{"formula": "Nb31Se4S4", "sg": "C2/m", "xc": "r2SCAN, with faces that a learned potential relaxed and DFT didn't", "formation energy of a 5 nm nanoparticle from MLIP-relaxed slabs (no DFT relaxation) [eV per atom]": -0.211}
{"formula": "orthorhombic Be7 Co4 Si1 Ti3", "sg": "Immm, No. 71", "xc": "r2SCAN", "G [GPa]": 110, "Young's modulus E [GPa]": 272}
{"formula": "monoclinic Pt2 Sb1 Te3", "sg": "C2/m, No. 12", "xc": "r2SCAN", "mass density [g/cm3]": 9.79, "energy relative to competing phases [meV per atom]": 24, "energy of cohesion [eV per atom]": 3.88, "DOS at E_F [per eV per atom]": 0.28}
{"formula": "cubic Hf2 N4 Si1", "sg": "Fd-3m, No. 227", "xc": "r2SCAN", "enthalpy of formation [eV per atom]": -1.43}
{"formula": "monoclinic Co2 Nb2 Ni1 Si3 Ti1(110) surface", "sg": "P21/c, No. 14", "case": "spin-restricted", "xc": "r2SCAN", "work function φ [eV]": 4.35}
{"formula": "rhombohedral Cd1 Ga4 Pt4 Si3", "sg": "R3m, No. 160", "xc": "revTPSS", "volume per atom [Å^3/atom]": 17.3}
{"formula": "hexagonal O1 Sn1 Sr3", "sg": "P63/mmc, No. 194", "xc": "r2SCAN", "volume per atom [Å^3/atom]": 27.6}
{"formula": "rhombohedral ordered InSe0.5S0.5", "sg": "R3m, No. 160", "xc": "r2SCAN+rVV10", "bulk modulus [GPa]": 30}
{"formula": "orthorhombic Al1 Pt2 Sr2", "sg": "Fdd2, No. 43", "xc": "r2SCAN", "G [GPa]": 32, "Young's modulus E [GPa]": 84}
{"formula": "cubic O7 Sc2 V2", "sg": "Fd-3m, No. 227", "xc": "r2SCAN+U", "volume per atom [Å^3/atom]": 10.3}
{"formula": "trigonal Be3 Te4 Zn1(01-11) surface", "sg": "P3m1, No. 156", "xc": "r2SCAN+rVV10", "remark": "may be polar", "surface energy γ [J m-2]": 0.51}
{"formula": "YAl3S6", "sg": "P4/ncc", "xc": "an estimate of Ce³⁺'s light (r2SCAN+U ΔSCF and a learned potential's force constants)", "estimated Stokes shift for trivalent cerium [eV]": 0.08, "estimated spectral width of each of the two luminescence bands of trivalent cerium at room temperature [meV]": 110}
{"formula": "half-Heusler HfPtGe", "sg": "F-43m", "xc": "r2SCAN", "mass density [g/cm3]": 12.82, "energy relative to competing phases [meV per atom]": -242, "energy of cohesion [eV per atom]": 6.38}
{"formula": "LiRhSiO4", "sg": "Pnma", "xc": "r2SCAN", "bulk modulus [GPa]": 150}
{"formula": "cubic Ga3 Ir2 La3 O12", "sg": "Ia-3d, No. 230", "xc": "r2SCAN", "G [GPa]": 49, "Young's modulus E [GPa]": 135}
{"formula": "rhombohedral B4 Ga3 O12 Tl1", "sg": "R-3, No. 148", "xc": "r2SCAN", "volume per atom [Å^3/atom]": 9.3}